Computed values

When CaHf3O [Cmcm] is calculated with r²SCAN, the crystallographic density D_x is 9.95 g/cm^3, the E_hull (compound itself excluded from the hull) is 459 meV/atom, the cohesion energy is 5.63 eV atom⁻¹ and the density of states at the Fermi level is 0.58 per eV per atom. When tetragonal ordered CdSn₀.₅Ge₀.₅P₂ [I-4] is calculated with r²SCAN, the crystallographic density D_x is 4.68 g/cm^3, the E_hull (compound itself excluded from the hull) is 4 meV/atom and the cohesion energy is 3.02 eV atom⁻¹. We ran r²SCAN on monoclinic Al1 La1 Zn1 [C2/m] and found that its crystallographic density D_x is 5.55 g/cm^3, its E_hull (compound itself excluded from the hull) is 2 meV/atom, its cohesion energy is 3.48 eV atom⁻¹ and its density of states at the Fermi level is 0.36 per eV per atom. We ran r2SCAN+U on TmVO4 [I41/amd] and found that its crystallographic density D_x is 6.14 g/cm^3 and its E_hull (compound itself excluded from the hull) is -149 meV/atom. We ran r2SCAN+rVV10 on tetragonal ordered HgGe₀.₅Si₀.₅As₂ [I-4] and found that its crystallographic density D_x is 6.81 g/cm^3, its E_hull (compound itself excluded from the hull) is 43 meV/atom, its cohesion energy is 2.84 eV atom⁻¹ and its density of states at the Fermi level is 0.00 per eV per atom. When orthorhombic Au2 La3 N1 [Cmcm] is calculated with GGA-PBEsol, the crystallographic density D_x is 9.08 g/cm^3, the E_hull (compound itself excluded from the hull) is 35 meV/atom and the density of states at the Fermi level is 0.61 per eV per atom. When orthorhombic In3 Rh4 Tb2 [Cmce] is calculated with r²SCAN, the crystallographic density D_x is 10.15 g/cm^3, the E_hull (compound itself excluded from the hull) is 51 meV/atom and the density of states at the Fermi level is 0.44 per eV per atom. When nevskite (BiSe) [P-3m1] is calculated with LDA, the crystallographic density D_x is 8.50 g/cm^3, the E_hull (compound itself excluded from the hull) is 2 meV/atom and the density of states at the Fermi level is 0.06 per eV per atom. Experiment gives it a density of 7.98 g/cm³. When wurtzite CdS [P63mc] is calculated with r²SCAN, the crystallographic density D_x is 4.72 g/cm^3, the E_hull (compound itself excluded from the hull) is -416 meV/atom and the cohesion energy is 2.82 eV atom⁻¹. Experiment gives it a density of 4.82 g/cm³ (hexagonal, 298 K) and a cohesive energy of 2.84 eV per atom (heats of formation). We ran r2SCAN+D4 on IrBi3 [Pnma] and found that its crystallographic density D_x is 12.36 g/cm^3, its E_hull (compound itself excluded from the hull) is 83 meV/atom and its density of states at the Fermi level is 0.55 per eV per atom. We ran r²SCAN on hexagonal Ba1 Be3 O4 [P-62c] and found that its crystallographic density D_x is 4.39 g/cm^3, its E_hull (compound itself excluded from the hull) is 9 meV/atom and its cohesion energy is 6.04 eV atom⁻¹. When tetragonal Ta3 Te2 [I4/mmm] is calculated with r²SCAN, the crystallographic density D_x is 11.47 g/cm^3, the E_hull (compound itself excluded from the hull) is 40 meV/atom, the cohesion energy is 5.96 eV atom⁻¹ and the density of states at the Fermi level is 0.47 per eV per atom. When tetragonal Ni4 Si3 Y2 Zn1 [P-4m2] is calculated with r²SCAN, the crystallographic density D_x is 6.25 g/cm^3, the E_hull (compound itself excluded from the hull) is -1 meV/atom, the cohesion energy is 4.98 eV atom⁻¹ and the density of states at the Fermi level is 0.55 per eV per atom. We ran r2SCAN+rVV10 on Cs4MgI6 [Im-3m] and found that its crystallographic density D_x is 3.57 g/cm^3, its E_hull (compound itself excluded from the hull) is 87 meV/atom and its cohesion energy is 2.81 eV atom⁻¹. When hexagonal Ba5 Sb3 [P6₃/mcm] (NSP calculation) is calculated with r²SCAN, the crystallographic density D_x is 5.01 g/cm^3, the cohesion energy is 3.46 eV atom⁻¹ and the density of states at the Fermi level is 0.435 per eV per atom. Experimentally, Ba5 Sb3 (Mn5Si3 type, P63/mcm) has a density of 5.25 g/cm³ (X-ray diffraction). We ran r2SCAN+rVV10 on monoclinic Se3 Ta1 [P2₁/m] and found that its crystallographic density D_x is 7.94 g/cm^3, its E_hull (compound itself excluded from the hull) is -52 meV/atom, its cohesion energy is 4.87 eV atom⁻¹ and its density of states at the Fermi level is 0.15 per eV per atom.